Q: What does optB88-vdW give for the neutral magnesium vacancy (12-fold site) in SrMg₈Zn₄ (No. 12) (calculated in a cell of 26 atoms)?
A: The density of states within about 0.4 eV of the Fermi energy is 0.387 states/eV per atom.

Q: What does DFT-r2SCAN give for a neutral Ti vacancy (site 2 of 3) in Ti4Mo3Al9 (P4/mmm) (32-atom cell)?
A: The density of states within about 0.4 eV of the Fermi energy is 0.587 states/eV per atom.

Q: What does DFT-HSE06 give for In₂Te(001) (No. 12) (slab thickness = 6.2 Å) (remark: doubtful: it includes the strain energy of another functional's geometry)?
A: The γ_surf is 0.09 J/m2.

Task: estimate the DFT-HSE06 result for ScAuZn (No. 189).
Answer: formation energy -0.66 eV/atom

Task: estimate the PET-MAD-S 1.6 (machine-learned potential) result for substitutional aluminum on the zinc site (site 1 of 3) in La₂Au₃Zn₄Ga (No. 115) (on 1 of 16 sublattice sites).
Answer: substitutional energy -0.51 eV

Task: estimate the DFT-HSE06 result for SnTe₃(001) (No. 129) (slab thickness = 12.9 Å) (remark: doubtful: it includes the strain energy of another functional's geometry).
Answer: γ_surf 0.07 J/m2

Q: What does DFT-PBEsol give for Hf₄CuZn(101) (No. 124) (slab thickness = 5.9 Å)?
A: The γ_surf is 1.97 J/m2.

Q: What does DFT-r2SCAN give for CrRu₅ (No. 8)?
A: The V/N is 13.2 Å³ per atom.